Computed values

At the r2SCAN level, the barium magnesium iron oxide Ba₂MgFeO₆ (Fm-3m, no. 225) shows an energy of formation of -2.3 eV per atom. According to PBE, K₂B₃H₁₁ (Cm, no. 8) has an energy of formation of -0.3 eV per atom. According to HSEsol, Rb₂CdSiS₄ (I-42m, no. 121) has an energy of formation of -1.1 eV per atom. According to r2SCAN, MgClF (P2₁3, no. 198) has an energy of formation of -2.9 eV per atom. At the HSEsol level, the thallium copper selenide TlCuSe (P4/nmm, no. 129) shows an energy of formation of -0.3 eV per atom. Experiment gives it a formation enthalpy of -80.5 kJ/mol (298 K, EMF). According to PBE, DyIrSb (Pnma) has an energy of formation of -0.9 eV per atom. According to r2SCAN+U, AgFeOF₂ (Pmma, no. 51) has an energy of formation of -1.7 eV per atom. At the r2SCAN level, the lanthanum hafnium niobium oxide LaHfNbO₆ (Imm2, no. 44) shows an energy of formation of -3.3 eV per atom. According to HSEsol, the rubidium potassium copper phosphide RbK₂Cu₃P₂ (R-3m, no. 166) has an energy of formation of -0.4 eV per atom. According to r2SCAN, MnCuAuAl intermetallic (F-43m, no. 216) has an energy of formation of -0.3 eV per atom. According to r2SCAN+D4, C₂H₂NBr₂ (P-1, no. 2) has an energy of formation of 0.0 eV per atom. According to r2SCAN+U, SrNiF6 (R-3) has an energy of formation of -2.6 eV per atom. At the r2SCAN level, CaPb₃ intermetallic (Pm-3m, no. 221) shows an energy of formation of -0.4 eV per atom. According to r2SCAN+rVV10, KMn4AsTe3 (Cmcm) has an energy of formation of -0.7 eV per atom. At the r2SCAN level, KBS₂O₈ (P1, no. 1) shows an energy of formation of -1.8 eV per atom. At the HSE06 level, beta-PtO2 (Pnnm) shows an energy of formation of -0.5 eV per atom. In the lab, PtO2 (phase not stated) shows a formation enthalpy of -133.3 kJ/mol.